formula  space group  functional  remark  energy of mixing from CsNa2CuS2 and RbNa2CuS2 in the I4/mmm structure [meV/atom]
CsRbNa4Cu2S4  Cmmm  r²SCAN  doubtful: the cell and its end members may not have kept one structure  0.773